Calculated properties

NaCrSe2 in P-3m1, at 1.5 GPa | r²SCAN | computed band gap 1.1 eV
CrSn2 in P6_222 | AM05 | density of states within about 0.2 eV of the Fermi level 0.817 states/eV per atom | spin polarisation near the Fermi level -1.67 % | largest spin moment on one atom 3.405 μB
Sc2AuAl in P4/mmm | r2SCAN+SOC | volume 19 Å³ per atom
Y5Ti3N8 in R-3m, -1.6% uniaxial strain parallel to [1-100] | HSE06 | volume 12 Å³ per atom
Bi2Ir2O7 pyrochlore | AM05 | reflectance at 589 nm 16.36 % | refractive index at 589 nm 2.292 | extinction coefficient at 589 nm 0.353 | refractive index at 193 nm 1.727 | extinction coefficient at 193 nm 1.625
WSnS2Se2 in R3m, external pressure of 1.5 GPa | r2SCAN+D3(BJ) | volume 21 Å³ per atom
VFe2Ni5 in I4/mmm | PET-OMat-S (machine-learned potential) | shear modulus (Hill average) 87.95 GPa | Young's modulus (Hill average) 226.1 GPa | elastic constant C11 313.2 GPa | elastic constant C12 59.90 GPa | elastic constant C13 141.0 GPa | elastic constant C33 276.0 GPa
KSrSb in P4/nmm | LAK | onset of strong absorption (10 per μm) 2.259 eV | reflectance at 589 nm 27.34 % | refractive index at 589 nm 3.160 | extinction coefficient at 589 nm 0.301 | refractive index at 193 nm 0.861 | extinction coefficient at 193 nm 0.836
Pd2S3 in R-3 | HSE06 | density of states within about 0.2 eV of the Fermi level 0.234 states/eV per atom
HfZr3TiO10 in R3m | BEEF-vdW (remark: doubtful: it includes the strain energy of another functional's geometry) | energy of formation -3.3 eV per atom
Ti7Bi in I4/mmm, +1.5% biaxial strain in the (110) plane | r²SCAN | strain normal to the (110) plane -0.733 %
NpPt in Cmcm | GGA-PBEsol | volume 21 Å³ per atom